When Fe2Pt (Fd-3m) is calculated with DFT-r2SCAN, the N(E) within ~0.4 eV of EF is 0.474 states/eV per atom, the spin polarization near the Fermi level is -48.06 % and the highest spin magnetic moment among all atomic sites is 2.847 μB.